{"formula": "bare W(110)", "case": "surface W atom (bonded to 10 W, and to 2 C and Hf of the adsorbate; 0.1 Å above the adsorbate-free surface's top heavy atom) beside reacted HfCp2Me2 (split into C10H10Hf (on W) and 2 × CH3 (on W)), coverage 0.88 per nm²", "xc": "PBEsol ΔSCF on r2SCAN+rVV10 geometries", "remark": "its lab check passed, but had no case like this; other products may be lower", "core-level W 4f7/2 binding energy (from the Fermi level, calibrated to one measured line) [eV]": 31.31, "core-level W 4f7/2 binding-energy shift (relative to the substrate's own line) [eV]": -0.08}